Calculated properties

4H-SiC, pair made of Cl substituting for C and a Si antisite on the C site (Cl_C–Si_C), 4H polytype, charge +2, spin 1/2, on the hexagonal site of C and the quasi-cubic site of C, about Cs symmetry, nucleus: Si with 4 C at 1.88 to 1.92 Å and 1 Si at 2.62 Å, 2.62 Å from the atom with the most spin by DFT-HSE06 (remark: the isotropic part lacks core polarization) => isotropic hyperfine constant a(²⁹Si) -0.22 MHz, silicon-29 dipolar hyperfine coupling constant (A∥ − A_iso)/2 -1.46 MHz